Calculated properties

With DFT-PBE, we obtain for GaAl4PAs4 [R3m] (-2% biaxial strain in the (0001) plane) a perpendicular strain ε_⊥ along the (0001) normal of 0.990 %. Calculations on TiSiC2 [R3m, #160] ((0001)-plane biaxial strain: -2%) with DFT-PBEsol yield a perpendicular strain ε_⊥ along the (0001) normal of 1.075 %. Calculations on hexagonal close-packed Ru ((0001)-plane biaxial strain: -1%) with DFT-PBEsol yield a perpendicular strain ε_⊥ along the (0001) normal of 0.547 %. Calculations on TaMo3S4Se4 [P3m1, #156] ((0001)-plane biaxial strain: +2%) with rev-vdW-DF2 yield a perpendicular strain ε_⊥ along the (0001) normal of -0.775 %. Calculations on hexagonal BN ((0001)-plane biaxial strain: -0.5%) with r2SCAN+rVV10 yield a perpendicular strain ε_⊥ along the (0001) normal of -0.108 %. With DFT-r2SCAN, we obtain for HfZrTiN3 [P3m1, #156] ((0001)-plane biaxial strain: -2.4%) a perpendicular strain ε_⊥ along the (0001) normal of 2.008 %. With DFT-PBE, we obtain for PbSiGe2 [P3m1, #156] ((0001)-plane biaxial strain: +0.75%) a perpendicular strain ε_⊥ along the (0001) normal of -0.385 %. With DFT-PBE, we obtain for Mn2NCl [P3m1] (-1.2% biaxial strain in the (0001) plane) a perpendicular strain ε_⊥ along the (0001) normal of 0.512 %. Calculations on CuPt-type InGaP2 ((0001)-plane biaxial strain: +0.75%) with DFT-PBE yield a perpendicular strain ε_⊥ along the (0001) normal of -0.360 %. Calculations on Bi8Te9 [R-3m] (+2.25% biaxial strain in the (0001) plane) with PBE+D3(BJ) yield a perpendicular strain ε_⊥ along the (0001) normal of -2.523 %. With DFT-PBEsol, we obtain for MgFeO2 [R-3m, #166] ((0001)-plane biaxial strain: -1.6%) a perpendicular strain ε_⊥ along the (0001) normal of 1.234 %. Calculations on CuZn [R-3m, #166] ((0001)-plane biaxial strain: +1.5%) with DFT-PBEsol yield a perpendicular strain ε_⊥ along the (0001) normal of -0.908 %. With rev-vdW-DF2, we obtain for NbSbBr [P-6m2] (+1% biaxial strain in the (0001) plane) a perpendicular strain ε_⊥ along the (0001) normal of -0.743 %. With DFT-PBE, we obtain for ZnSiN2 [R-3m, #166] ((0001)-plane biaxial strain: -3%) a perpendicular strain ε_⊥ along the (0001) normal of 1.135 %. Calculations on Ge5Si3C2 [R3m, #160] ((0001)-plane biaxial strain: +1.5%) with DFT-PBEsol yield a perpendicular strain ε_⊥ along the (0001) normal of -0.693 %. With DFT (LDA), we obtain for BeMg3Hg3S7 [R3m, #160] ((0001)-plane biaxial strain: +1.5%) a perpendicular strain ε_⊥ along the (0001) normal of -1.313 %. With DFT-PBEsol, we obtain for YSc3Al3N7 [R3m, #160] ((0001)-plane biaxial strain: +3.6%) a perpendicular strain ε_⊥ along the (0001) normal of -1.435 %. Calculations on CdSnSb2 [R3m, #160] ((0001)-plane biaxial strain: -3%) with DFT-PBEsol yield a perpendicular strain ε_⊥ along the (0001) normal of 2.668 %. Calculations on Li2TaNbS6 [R3, #146] ((0001)-plane biaxial strain: -1%) with DFT-PBE yield a perpendicular strain ε_⊥ along the (0001) normal of 0.727 %. Calculations on InAlN2 [P3m1, #156] ((0001)-plane biaxial strain: +1.5%) with DFT (LDA) yield a perpendicular strain ε_⊥ along the (0001) normal of -0.906 %. Calculations on TaMn2 Laves phase ((0001)-plane biaxial strain: -1.6%) with DFT-PBEsol yield a perpendicular strain ε_⊥ along the (0001) normal of 1.624 %. With DFT-PBEsol, we obtain for GaAlN2 [P3m1] (+1% biaxial strain in the (0001) plane) a perpendicular strain ε_⊥ along the (0001) normal of -0.514 %. Calculations on rhombohedral Bi [R-3m] (+0.75% biaxial strain in the (0001) plane) with DFT-PBEsol yield a perpendicular strain ε_⊥ along the (0001) normal of -0.873 %. With DFT-PBEsol, we obtain for RuCo [P3m1, #156] ((0001)-plane biaxial strain: -2%) a perpendicular strain ε_⊥ along the (0001) normal of 1.256 %. With DFT-PBEsol, we obtain for hcp Ni [P63/mmc, #194] ((0001)-plane biaxial strain: +1.5%) a perpendicular strain ε_⊥ along the (0001) normal of -1.133 %. With DFT-PBEsol, we obtain for 4H-Ge ((0001)-plane biaxial strain: +1%) a perpendicular strain ε_⊥ along the (0001) normal of -0.514 %. Calculations on 413 MAX phase Ti4AlN3 ((0001)-plane biaxial strain: +3%) with DFT-PBEsol yield a perpendicular strain ε_⊥ along the (0001) normal of -1.685 %. With DFT-PBEsol, we obtain for 2H-BaMnO3 [P63/mmc] (-0.75% biaxial strain in the (0001) plane) a perpendicular strain ε_⊥ along the (0001) normal of 0.149 %. Calculations on LiFeO2 [P63mc, #186] ((0001)-plane biaxial strain: +0.75%) with DFT-PBE (remark: not the ground state) yield a perpendicular strain ε_⊥ along the (0001) normal of -0.196 %. Calculations on CdZnO2 [P3m1, #156] ((0001)-plane biaxial strain: -1%) with DFT-PBEsol yield a perpendicular strain ε_⊥ along the (0001) normal of 0.959 %. Calculations on hexagonal HfB2 ((0001)-plane biaxial strain: +1.6%) with DFT-PBEsol yield a perpendicular strain ε_⊥ along the (0001) normal of -0.901 %. Calculations on RuNi2Si6 [P-3m1] (+2.4% biaxial strain in the (0001) plane) with DFT-PBEsol yield a perpendicular strain ε_⊥ along the (0001) normal of -1.559 %.